Computed values

We ran r2SCAN on Al2IrO5 (Cmcm) and found that its formation energy per atom is -2.22 eV per atom.
When LuScMn2Si2 (P2_1/c) is calculated with r2SCAN, the G is 71 GPa and the tensile modulus is 169 GPa.